According to CHGNet 0.3.0+D3(BJ) (machine-learned potential), InBiNb2O8 (I-4) has a second-order elastic constant C$_{44}$ of 4.39 GPa and a Poisson's ratio ν$_{H}$ in the Hill approximation of 0.433.
At the MACE-MPA-0 (machine-learned potential) level, tetragonal Ba$_{2}$TaO$_{4}$ (No. 139) shows a second-order elastic constant C$_{44}$ of 39.62 GPa, a Poisson's ratio ν$_{H}$ in the Hill approximation of 0.247, an aggregate compressional wave velocity V$_{P}$ of 4.211 km/s, a transverse acoustic velocity v$_{T}$ in polycrystalline form of 2.440 km/s and a Debye characteristic temperature from elastic data of 314.2 K.
According to PET-OMat-S (machine-learned potential), CaCd2AsSb (P3m1) has a second-order elastic constant C$_{44}$ of 18.44 GPa, a Poisson's ratio ν$_{H}$ in the Hill approximation of 0.282, an aggregate compressional wave velocity V$_{P}$ of 3.587 km/s, a transverse acoustic velocity v$_{T}$ in polycrystalline form of 1.977 km/s and a Debye characteristic temperature from elastic data of 218.3 K.
According to PET-OMAD-S (machine-learned potential), B2AsSb (R3m) (on the lattice of B2PSb) has a second-order elastic constant C$_{44}$ of 78.67 GPa, a Poisson's ratio ν$_{H}$ in the Hill approximation of 0.256, an aggregate compressional wave velocity V$_{P}$ of 6.633 km/s, a transverse acoustic velocity v$_{T}$ in polycrystalline form of 3.798 km/s and a Debye characteristic temperature from elastic data of 514.3 K.